Calculated properties

compound, symmetry, case, method, remark, result
SrTiO3, R-3c, "Eu on Sr's site, in the growth that favours it most", r²SCAN with HSE06 band edges, "By its imaginary polar vibration the perfect crystal would distort at 0 K, and these numbers are for the undistorted form", formation energy with Fermi level at valence band top (charge 0) 0.03 eV
anti-K2NiF4-type Sr4Sb2O, -, -, HSE06 with spin–orbit coupling, -, "undoped conductivity over relaxation time (a, 600 K) 9.4e-06 ×10¹⁸ per Ω m s; undoped conductivity over relaxation time (c, 600 K) 2.6e-06 ×10¹⁸ per Ω m s"
tetragonal Ga2Co3Fe, "P4/mmm, tetragonal", -, r²SCAN with spin–orbit coupling, -, magnetic anisotropy constant -0.079 MJ/m³; magnetic anisotropy energy -0.0086 meV per magnetic atom
BaHf4(PO4)6, R-3, at 300 K, DFT-r2SCAN, -, median free path (heat carriers) 5.8 nm; median lifetime (heat carriers) 2.4 ps
film of Ru(0001) on LiAlO2(100) (γ-LiAlO2 type), -, -, r²SCAN+rVV10 with HSE06 band edges, -, electron barrier 2.83 eV
tetragonal AuPd3, "I4/mmm, tetragonal", -, r²SCAN with spin–orbit coupling, -, magnetic anisotropy constant -0.014 MJ/m³; magnetic anisotropy energy -0.0019 meV per magnetic atom
Ba4AuSe3, Pmmm, 197Au Mössbauer spectrum, r²SCAN+rVV10, -, quadrupole splitting (Au) -1.48 mm/s; field gradient Vzz (Au) -13.4 ×10²¹ V/m²; field gradient's asymmetry (Au) 0.52
monoclinic LiLaC2N4, "P2_1/m, monoclinic", at a temperature of 300 K, DFT-r2SCAN, -, lattice thermal conductivity 4.9 W/(m K); isotopically pure lattice thermal conductivity 4.9 W/(m K); lattice thermal conductivity in 100 nm grains 3.6 W/(m K); lattice thermal diffusivity 2.3 mm²/s; heat capacity weighted anharmonic linewidth percent of frequency 2.1
tetragonal In6AuLa, "P4/mmm, tetragonal", Mössbauer hyperfine parameters of 197Au, DFT-r2SCAN, -, quadrupole splitting (Au) 0.62 mm/s; field gradient Vzz (Au) 5.87 ×10²¹ V/m²; field gradient's asymmetry (Au) 0.00
tetragonal Zn2GeSiN4, "I-4, tetragonal", "Ge_Si defect, chemical potentials set by the host's decomposition products", r²SCAN with HSE06 band edges, -, formation energy with Fermi level in mid gap 0.07 eV
hexagonal Pt2Si3(10-10)/tetragonal Pb2ZrTiO6(110) [perovskite (100)], -, -, r²SCAN+rVV10 with HSE06 band edges, this method failed a lab check: a barrier's change between two metals on one substrate, electron barrier 0.79 eV
Al4B6O15, R3, interstitial B, r²SCAN with HSE06 band edges, further charges may be stable, unpaired electrons (charge -2) 1
rhombohedral IrAuS2, "R-3m, rhombohedral", Mössbauer hyperfine parameters of 197Au, DFT-r2SCAN, -, quadrupole splitting (Au) -5.22 mm/s; field gradient Vzz (Au) -49.3 ×10²¹ V/m²; field gradient's asymmetry (Au) 0.00
NASICON-type BaZr4P6O24, -, "Ba_Zr defect, 6c site (0, 0, 0.15), most favorable growth conditions for this defect", r²SCAN with HSE06 band edges, further charges may be stable, formation energy with Fermi level in mid gap 1.89 eV
triclinic Na2Ni(SeO4)2·2H2O, "P-1, triclinic", at a temperature of 300 K, r²SCAN+U, -, median lifetime (heat carriers) 4.2 ps
tetragonal ZnNi4, "I4/m, tetragonal", -, r²SCAN with spin–orbit coupling, -, magnetic anisotropy constant -0.14 MJ/m³; magnetic anisotropy energy -0.012 meV per magnetic atom